Simulation summary

HSE06 hybrid DFT run on zinc-blende AlP (space group F-43m) finished: calculated widest gap near the Fermi level = 2.305 eV, calculated gap between filled and empty levels = 2.305 eV [measured: band gap 2.45 eV (300 K, indirect)]
DFT (PBEsol) run on alpha-NaVO3 (space group C2/c) finished: energy of formation = -2.33 eV per atom [measured: formation enthalpy -274.04 kcal/mol (298 K)]
TASK run on NiO2 (space group R-3m), sheet, 4 layers finished: ionization potential = 8.47 eV
DFT (PBEsol) run on Cs3RbAu2Sb2 (space group Pm), P on the Sb site (site 2 of 2), 1 out of 8 finished: lattice constant a = 6.508 Å, lattice constant b = 7.075 Å, lattice constant c = 7.244 Å, mean distance from the doped site to its 2 nearest neighbours = 2.365 Å, change in volume per atom = -1.361 %
SOGGA run on FeCo2 (space group C2/m), (001) surface, 7.9 Å film (remark: doubtful: it includes the strain energy of another functional's geometry) finished: surface energy = 3.18 J/m²
r2SCAN+D3(BJ) run on CaY2ZrP4 (space group P2/m) finished: density of states within about 0.4 eV of the Fermi level = 0.136 states/eV per atom
DFT (PBEsol) run on Mg2B (space group P-3m1), Ga on the B site, 1 out of 18 finished: density of states within about 0.4 eV of the Fermi level = 0.321 states/eV per atom
HISS run on Mg5Sc4 (space group I4/mmm), neutral vacant Mg site (next to 8 Mg and 4 Sc), 27-atom simulation cell (remark: doubtful: the average over energy may be far from the value at the Fermi level itself, and can even change the other way) finished: density of states within about 0.4 eV of the Fermi level = 0.634 states/eV per atom
PBEsol+DMFT run on trirutile Cr2WO6 (remark: not the ground state) finished: largest lasting moment of a d shell in the paramagnet = 2.910 μB, largest instantaneous moment of a d shell = 3.060 μB
HSE06 hybrid DFT run on Hf3Au2Al (space group Fd-3m), Cd on the Au site, 1 out of 8 finished: calculated gap between filled and empty levels = 0.000 eV
HSE06 hybrid DFT run on In3AlSb4 (space group P3m1), (11-20) surface, 9.1 Å film finished: electron affinity = 3.61 eV
r2SCAN meta-GGA run on Co6AgCu (space group C2/m), neutral Ag on the Co site (next to 3 Ag, 8 Co and 1 Cu), supercell size: 32 atoms, reference: pure elements (remark: doubtful: it includes the strain energy of another functional's geometry) finished: defect formation energy = 1.01 eV
r2SCAN meta-GGA run on Hf6PdIn2 (space group P-62m), Cd substituting for In, 1 in 6 finished: density of states within about 0.4 eV of the Fermi level = 0.895 states/eV per atom
vdW-DF-cx run on WB (space group C2/c) finished: density of states within about 0.4 eV of the Fermi level = 0.381 states/eV per atom
r2SCAN meta-GGA run on B19 MoRh (space group Pmma), (001) surface, 14.3 Å film finished: calculated band gap = 0.00 eV [measured: bulk MoRh (phase not stated): band gap 0 eV (a metal, no gap)]
HSE06 hybrid DFT run on Cd4HgSe2Te3 (space group R3m) finished: calculated band gap = 0.70 eV